First-principles data

| Compound | Symmetry | Theory | Result |
|---|---|---|---|
| Y4RhAl12 | Im-3m | r²SCAN | plasma frequency 3.47 eV; rms band velocity at the Fermi level 6.06 ×10⁵ m/s; product of resistivity and mean free path 25.9 ×10⁻¹⁶ Ω m² |
| niobium phosphide Nb5P4 | I4/m | r²SCAN | plasma frequency 2.32 eV; rms band velocity at the Fermi level 3.16 ×10⁵ m/s; product of resistivity and mean free path 30.9 ×10⁻¹⁶ Ω m²; ħω_p,min 1.93 eV; largest principal plasma frequency 2.94 eV; resistivity–mean free path product along the best axis 20.2 ×10⁻¹⁶ Ω m² |
| Ti6GaP2 | P-62m | r²SCAN | plasma frequency 2.30 eV; rms band velocity at the Fermi level 3.02 ×10⁵ m/s; product of resistivity and mean free path 28.8 ×10⁻¹⁶ Ω m²; ħω_p,min 1.75 eV; largest principal plasma frequency 3.12 eV; resistivity–mean free path product along the best axis 16.1 ×10⁻¹⁶ Ω m² |
| erbium ruthenium germanide Er2Ru3Ge5 | Ibam | r²SCAN | plasma frequency 1.48 eV; rms band velocity at the Fermi level 3.43 ×10⁵ m/s; product of resistivity and mean free path 83.0 ×10⁻¹⁶ Ω m²; ħω_p,min 0.78 eV; largest principal plasma frequency 1.97 eV; resistivity–mean free path product along the best axis 50.8 ×10⁻¹⁶ Ω m² |
| scandium molybdenum carbide ScMoC2 | R-3m | r²SCAN | plasma frequency 4.73 eV; rms band velocity at the Fermi level 4.70 ×10⁵ m/s; product of resistivity and mean free path 10.9 ×10⁻¹⁶ Ω m²; ħω_p,min 4.40 eV; largest principal plasma frequency 4.88 eV; resistivity–mean free path product along the best axis 10.5 ×10⁻¹⁶ Ω m² |
| Sc2CoNiGa4 | Amm2 | r²SCAN | plasma frequency 3.98 eV; rms band velocity at the Fermi level 3.97 ×10⁵ m/s; product of resistivity and mean free path 13.0 ×10⁻¹⁶ Ω m²; ħω_p,min 3.34 eV; largest principal plasma frequency 4.61 eV; resistivity–mean free path product along the best axis 10.2 ×10⁻¹⁶ Ω m² |
| Au14SnSb | Amm2 | r²SCAN | plasma frequency 6.32 eV; rms band velocity at the Fermi level 9.96 ×10⁵ m/s; product of resistivity and mean free path 13.0 ×10⁻¹⁶ Ω m²; ħω_p,min 6.24 eV; largest principal plasma frequency 6.43 eV; resistivity–mean free path product along the best axis 12.4 ×10⁻¹⁶ Ω m² |
| AgPd2Rh3Se8 | R3m | r²SCAN | plasma frequency 2.27 eV; rms band velocity at the Fermi level 2.56 ×10⁵ m/s; product of resistivity and mean free path 25.9 ×10⁻¹⁶ Ω m²; ħω_p,min 2.18 eV; largest principal plasma frequency 2.31 eV; resistivity–mean free path product along the best axis 24.3 ×10⁻¹⁶ Ω m² |
| Sc-Cu-Au compound Sc2CuAu | Fm-3m | r²SCAN | plasma frequency 4.85 eV; rms band velocity at the Fermi level 5.33 ×10⁵ m/s; product of resistivity and mean free path 11.4 ×10⁻¹⁶ Ω m² |
| Rh4AuAl5 | P4/mmm | r²SCAN | plasma frequency 4.95 eV; rms band velocity at the Fermi level 7.49 ×10⁵ m/s; product of resistivity and mean free path 16.2 ×10⁻¹⁶ Ω m²; ħω_p,min 4.90 eV; largest principal plasma frequency 5.06 eV; resistivity–mean free path product along the best axis 15.7 ×10⁻¹⁶ Ω m² |
| Ba-Au-Sn compound Ba2Au3Sn6 | P-62m | r²SCAN | plasma frequency 2.98 eV; rms band velocity at the Fermi level 5.50 ×10⁵ m/s; product of resistivity and mean free path 34.0 ×10⁻¹⁶ Ω m²; ħω_p,min 2.70 eV; largest principal plasma frequency 3.47 eV; resistivity–mean free path product along the best axis 25.5 ×10⁻¹⁶ Ω m² |
| thulium manganese germanide TmMnGe | P-62m | r²SCAN | plasma frequency 1.49 eV; rms band velocity at the Fermi level 1.50 ×10⁵ m/s; product of resistivity and mean free path 36.7 ×10⁻¹⁶ Ω m²; ħω_p,min 0.94 eV; largest principal plasma frequency 2.21 eV; resistivity–mean free path product along the best axis 17.6 ×10⁻¹⁶ Ω m² |
| vanadium iron phosphide VFeP | Pnma | r²SCAN | plasma frequency 0.72 eV; rms band velocity at the Fermi level 1.06 ×10⁵ m/s; product of resistivity and mean free path 109 ×10⁻¹⁶ Ω m²; ħω_p,min 0.66 eV; largest principal plasma frequency 0.78 eV; resistivity–mean free path product along the best axis 94.9 ×10⁻¹⁶ Ω m² |
| Ba8Pd2In3 | C2/m | r²SCAN | plasma frequency 1.78 eV; rms band velocity at the Fermi level 2.58 ×10⁵ m/s; product of resistivity and mean free path 43.0 ×10⁻¹⁶ Ω m²; ħω_p,min 1.60 eV; largest principal plasma frequency 1.96 eV; resistivity–mean free path product along the best axis 36.8 ×10⁻¹⁶ Ω m² |
| Mo-Ga-Al compound MoGaAl | P-1 | r²SCAN | plasma frequency 1.61 eV; rms band velocity at the Fermi level 2.71 ×10⁵ m/s; product of resistivity and mean free path 54.9 ×10⁻¹⁶ Ω m²; ħω_p,min 1.41 eV; largest principal plasma frequency 1.85 eV; resistivity–mean free path product along the best axis 44.0 ×10⁻¹⁶ Ω m² |
| Ca-In-Ga compound CaInGa2 | P4/mmm | r²SCAN | plasma frequency 7.68 eV; rms band velocity at the Fermi level 11.3 ×10⁵ m/s; product of resistivity and mean free path 9.65 ×10⁻¹⁶ Ω m²; ħω_p,min 7.54 eV; largest principal plasma frequency 7.76 eV; resistivity–mean free path product along the best axis 9.44 ×10⁻¹⁶ Ω m² |
| Fe-Rh compound FeRh5 | Cmmm | r²SCAN | plasma frequency 4.13 eV; rms band velocity at the Fermi level 2.97 ×10⁵ m/s; product of resistivity and mean free path 9.59 ×10⁻¹⁶ Ω m²; ħω_p,min 3.77 eV; largest principal plasma frequency 4.50 eV; resistivity–mean free path product along the best axis 8.23 ×10⁻¹⁶ Ω m² |
| yttrium gold selenide Y5AuSe4 | I4/m | r²SCAN | plasma frequency 1.92 eV; rms band velocity at the Fermi level 3.54 ×10⁵ m/s; product of resistivity and mean free path 50.7 ×10⁻¹⁶ Ω m²; ħω_p,min 1.47 eV; largest principal plasma frequency 2.11 eV; resistivity–mean free path product along the best axis 43.1 ×10⁻¹⁶ Ω m² |
| La-Y-Cu compound La5YCu6 | Immm | r²SCAN | plasma frequency 4.14 eV; rms band velocity at the Fermi level 4.87 ×10⁵ m/s; product of resistivity and mean free path 14.7 ×10⁻¹⁶ Ω m²; ħω_p,min 4.01 eV; largest principal plasma frequency 4.29 eV; resistivity–mean free path product along the best axis 13.6 ×10⁻¹⁶ Ω m² |
| Y5Rh4Pd | P4/mmm | r²SCAN | plasma frequency 4.29 eV; rms band velocity at the Fermi level 5.48 ×10⁵ m/s; product of resistivity and mean free path 16.4 ×10⁻¹⁶ Ω m²; ħω_p,min 3.68 eV; largest principal plasma frequency 5.29 eV; resistivity–mean free path product along the best axis 12.9 ×10⁻¹⁶ Ω m² |
| Ba-Ni-Rh compound Ba2NiRh | R3m | r2SCAN+rVV10 | plasma frequency 2.22 eV; rms band velocity at the Fermi level 4.42 ×10⁵ m/s; product of resistivity and mean free path 46.2 ×10⁻¹⁶ Ω m²; ħω_p,min 1.53 eV; largest principal plasma frequency 2.50 eV; resistivity–mean free path product along the best axis 35.9 ×10⁻¹⁶ Ω m² |
| bismuth nickel telluride BiNiTe | Pmn2_1 | r²SCAN | plasma frequency 4.26 eV; rms band velocity at the Fermi level 5.14 ×10⁵ m/s; product of resistivity and mean free path 14.9 ×10⁻¹⁶ Ω m²; ħω_p,min 3.97 eV; largest principal plasma frequency 4.52 eV; resistivity–mean free path product along the best axis 13.2 ×10⁻¹⁶ Ω m² |
| MgNiTi(PO4)3 | R3c | r2SCAN+U | plasma frequency 1.03 eV; rms band velocity at the Fermi level 2.37 ×10⁵ m/s; product of resistivity and mean free path 117 ×10⁻¹⁶ Ω m²; ħω_p,min 1.00 eV; largest principal plasma frequency 1.09 eV; resistivity–mean free path product along the best axis 108 ×10⁻¹⁶ Ω m² |
| Y6BTe5 | C2/m | r2SCAN+rVV10 | plasma frequency 3.23 eV; rms band velocity at the Fermi level 4.78 ×10⁵ m/s; product of resistivity and mean free path 23.4 ×10⁻¹⁶ Ω m²; ħω_p,min 3.11 eV; largest principal plasma frequency 3.36 eV; resistivity–mean free path product along the best axis 20.7 ×10⁻¹⁶ Ω m² |
| Sr-Ir-Sn compound Sr3Ir4Sn4 | I-43m | r²SCAN | plasma frequency 2.08 eV; rms band velocity at the Fermi level 2.28 ×10⁵ m/s; product of resistivity and mean free path 30.9 ×10⁻¹⁶ Ω m² |
| Sr2Pd2Zn | Immm | r²SCAN | plasma frequency 4.67 eV; rms band velocity at the Fermi level 6.64 ×10⁵ m/s; product of resistivity and mean free path 15.6 ×10⁻¹⁶ Ω m²; ħω_p,min 3.94 eV; largest principal plasma frequency 5.44 eV; resistivity–mean free path product along the best axis 12.3 ×10⁻¹⁶ Ω m² |
| Zr-Ti-Mo-Pd compound ZrTiMoPd | F-43m | r²SCAN | plasma frequency 3.38 eV; rms band velocity at the Fermi level 4.21 ×10⁵ m/s; product of resistivity and mean free path 18.9 ×10⁻¹⁶ Ω m² |
| Na2AuSn3 | P63/mmc | r²SCAN | plasma frequency 1.92 eV; rms band velocity at the Fermi level 5.10 ×10⁵ m/s; product of resistivity and mean free path 73.2 ×10⁻¹⁶ Ω m²; ħω_p,min 1.77 eV; largest principal plasma frequency 1.99 eV; resistivity–mean free path product along the best axis 71.2 ×10⁻¹⁶ Ω m² |
| Fe2Pt | C2/m | r²SCAN | plasma frequency 5.69 eV; rms band velocity at the Fermi level 5.28 ×10⁵ m/s; product of resistivity and mean free path 11.1 ×10⁻¹⁶ Ω m²; ħω_p,min 5.56 eV; largest principal plasma frequency 5.81 eV; resistivity–mean free path product along the best axis 9.81 ×10⁻¹⁶ Ω m² |
| scandium nickel silicide ScNiSi2 | Immm | r²SCAN | plasma frequency 3.67 eV; rms band velocity at the Fermi level 4.51 ×10⁵ m/s; product of resistivity and mean free path 18.3 ×10⁻¹⁶ Ω m²; ħω_p,min 2.88 eV; largest principal plasma frequency 4.20 eV; resistivity–mean free path product along the best axis 14.1 ×10⁻¹⁶ Ω m² |
| calcium manganese aluminum oxide Ca2MnAlO6 | P2_1/c | r2SCAN+U | plasma frequency 2.04 eV; rms band velocity at the Fermi level 2.37 ×10⁵ m/s; product of resistivity and mean free path 29.4 ×10⁻¹⁶ Ω m²; ħω_p,min 2.01 eV; largest principal plasma frequency 2.08 eV; resistivity–mean free path product along the best axis 27.9 ×10⁻¹⁶ Ω m² |
| Sm-Ru compound Sm5Ru2 | C2/c | r²SCAN | plasma frequency 2.04 eV; rms band velocity at the Fermi level 2.33 ×10⁵ m/s; product of resistivity and mean free path 29.8 ×10⁻¹⁶ Ω m²; ħω_p,min 1.89 eV; largest principal plasma frequency 2.11 eV; resistivity–mean free path product along the best axis 28.1 ×10⁻¹⁶ Ω m² |